DFT results

We ran PBEsol+D3(BJ) on a neutral vacant La site (site 2 of 2) in CaLa2Se4 (space group P2/m) (28-atom cell, from the pure elements) (remark: doubtful: it includes the strain energy of another functional's geometry) and found that its formation energy is 8.5 eV.

We ran DFT (r2SCAN) on a neutral vacant Rb site (11-fold site) in Rb2CoI4 (space group P21/m) (28-atom cell, from the pure elements) and found that its formation energy is 4.1 eV.

We ran r²SCAN+rVV10 on a neutral S vacancy (site 7 of 7) in MgZn7S7Se (space group P3m1) (48-atom cell, from the pure elements) and found that its formation energy is 4.3 eV.

When a neutral interstitial H atom in Pt3In (space group C2/m) (32-atom cell, In-rich) is calculated with PET-OMAD-S (machine-learned potential), the formation energy is 0.0 eV.

When a neutral Zn vacancy (site 3 of 3) in Zr4NbZn5 (space group P4/mmm) (40-atom cell, from the pure elements) is calculated with r²SCAN+SOC (remark: doubtful: it includes the strain energy of another functional's geometry), the formation energy is 1.9 eV.

When a neutral vacant Ag site (site 4 of 5) in Mg3Ag12Al (space group P4/mmm) (32-atom cell, from the pure elements) is calculated with rMS-RPBEl (remark: doubtful: it includes the strain energy of another functional's geometry), the formation energy is 0.8 eV.

When neutral interstitial La in La2Pd6BSn (space group C2/m) (30-atom cell, from the pure elements) is calculated with DFT (r2SCAN), the formation energy is -0.1 eV.

When neutral interstitial Ca in Ca3Pd2In3Ge (space group P31m) (27-atom cell, from the pure elements) is calculated with DFT (PBEsol), the formation energy is 2.8 eV.

We ran r²SCAN+rVV10 on a neutral He interstitial in ScHfIrCo (space group F-43m) (32-atom cell, from the pure elements) (remark: doubtful: it includes the strain energy of another functional's geometry) and found that its formation energy is 4.0 eV.

When a neutral interstitial B atom in WMoCu2Al8 (space group P312) (36-atom cell, from the pure elements) is calculated with r²SCAN+SOC (remark: doubtful: it includes the strain energy of another functional's geometry), the formation energy is 0.5 eV.

When a neutral S-on-Ag antisite defect in SrLaAgS2Te (space group Cmcm) (36-atom cell, from the pure elements) is calculated with hybrid DFT (HSE06) (remark: doubtful: it includes the strain energy of another functional's geometry), the formation energy is 2.0 eV.

When a neutral vacant Mg site (next to 4 Au, 6 Mg and 4 Zn) in ordered Mg1.5Zn0.5Au (space group P4/mmm) (24-atom cell, from the pure elements) is calculated with DFT (PBEsol) (remark: doubtful), the formation energy is 1.2 eV.

When a neutral interstitial H atom in Be12Pd (space group I4/mmm) (52-atom cell, Be-rich) is calculated with hybrid DFT (HSE06) (remark: doubtful: it includes the strain energy of another functional's geometry), the formation energy is 1.1 eV.

When a neutral Sc-on-Bi antisite defect in Sc3P2Bi (space group P63/mmc) (36-atom cell, from the pure elements) is calculated with DFT (LDA) (remark: doubtful: it includes the strain energy of another functional's geometry), the formation energy is 2.2 eV.

We ran r²SCAN+SOC on a neutral La interstitial in La4Ge3 (space group I-43d) (28-atom cell, La-rich) (remark: doubtful: it includes the strain energy of another functional's geometry) and found that its formation energy is 2.1 eV.

We ran hybrid DFT (HSE06) on a neutral Pd-on-Se antisite defect in PdBiSe (space group P213) (24-atom cell, from the pure elements) (remark: doubtful: it includes the strain energy of another functional's geometry) and found that its formation energy is 1.1 eV.

We ran BEEF-vdW on a neutral vacant Co site (site 1 of 3) in V3Co5 (space group Cmmm) (32-atom cell, V-rich) (remark: doubtful: it includes the strain energy of another functional's geometry) and found that its formation energy is 1.5 eV.

When a neutral Fe-on-Al antisite defect (12-fold site) in ZrFe4Al8 (space group I4/mmm) (26-atom cell, from the pure elements) is calculated with DFT (r2SCAN) (remark: doubtful), the formation energy is 0.2 eV.

When a neutral interstitial C atom in Rh2PdSi2 (space group P4/mbm) (30-atom cell, from the pure elements) is calculated with DFT (r2SCAN) (remark: doubtful: it includes the strain energy of another functional's geometry), the formation energy is 3.5 eV.

We ran DFT (PBEsol) on a neutral vacant O site in SrIrRhO6 (space group P312) (27-atom cell, from the pure elements) (remark: doubtful) and found that its formation energy is 2.5 eV.

We ran DFT (PBEsol) on a neutral vacant La site (site 1 of 2) in La3Pt2Si4 (space group C2/m) (27-atom cell, from the pure elements) and found that its formation energy is 4.6 eV.

When a neutral vacant Zr site in ZrFe2Si (space group Fm-3m) (32-atom cell, from the pure elements) is calculated with MACE-MPA-0 (machine-learned potential), the formation energy is 1.5 eV.

When a neutral vacant Cs site in Cs2SrMgBi2 (space group P-4m2) (24-atom cell, from the pure elements) is calculated with r²SCAN+rVV10, the formation energy is 2.4 eV.

When a neutral vacant Mg site in CaMg2MnSe4 (space group Fmmm) (32-atom cell, from the pure elements) is calculated with MACE-MPA-0 (machine-learned potential), the formation energy is 1.9 eV.

We ran PET-OMat-S (machine-learned potential) on a neutral Ir-on-La antisite defect in La2FeIr4Ge3 (space group P-4m2) (30-atom cell, from the pure elements) (remark: not the ground state) and found that its formation energy is 5.0 eV.

We ran DFT (r2SCAN) on a neutral vacant F site (site 1 of 3) in KTi2F7 (space group Cmmm) (30-atom cell, from the pure elements) and found that its formation energy is 5.2 eV.

We ran r²SCAN+D3(BJ) on a neutral P vacancy (next to 4 In) in In3GaP3As (space group Amm2) (32-atom cell, from the pure elements) and found that its formation energy is 2.6 eV.

When a neutral C interstitial in Pd6CuGa (space group P4/mmm) (32-atom cell, from the pure elements) is calculated with MS-PBEl (remark: doubtful: it includes the strain energy of another functional's geometry), the formation energy is 1.9 eV.

We ran r²SCAN+SOC on a neutral Ag-on-Mg antisite defect in Mg3Y3IrAgCu (space group P3) (27-atom cell, from the pure elements) (remark: doubtful: it includes the strain energy of another functional's geometry) and found that its formation energy is 0.0 eV.

We ran DFT (PBEsol) on a neutral C interstitial in Nb10Si6C (space group P-31m) (34-atom cell, from the pure elements) and found that its formation energy is -0.5 eV.

We ran PET-OMat-S (machine-learned potential) on a neutral vacant Yb site in YbCd2Sb2 (space group P-3m1) (30-atom cell, from the pure elements) (remark: doubtful: it relaxed to a cell whose proportions differ from the given one's by over 8%) and found that its formation energy is 0.7 eV.

We ran DFT (LDA) on a neutral vacant N site (site 4 of 5) in ordered In0.5Ga0.5N (space group Amm2) (32-atom cell, from the pure elements) (remark: doubtful: it includes the strain energy of another functional's geometry) and found that its formation energy is 3.2 eV.